Simulation summary

compound & space group & method & result \\
\hline
galaxite (manganese(II) aluminate) & - & DFT-PBEsol & volume per atom 9.8 Å³ per atom \\
GaAlAsSb & #156 & DFT-PBE & bulk elastic modulus 52 GPa \\